Calculated properties

* triclinic C7H6ClNO4S in P-1, -1% uniaxial strain along [001]: HSE12 (remark: doubtful: the cell may not be fully relaxed) calculated smallest direct gap 4.001 eV
* hexagonal Li2NbVTe4 in P-6m2: r2SCAN0 (remark: doubtful: differences from other cells or methods may come from unequal k-meshes, smearings or other settings) calculated smallest direct gap 1.437 eV
* AlGeTaO6 in P42nm: GW (G0W0@r2SCAN) calculated smallest direct gap 3.940 eV
* cubic KBaP in F-43m, -2.4% biaxial strain in the (110) plane: rSCAN calculated smallest direct gap 1.468 eV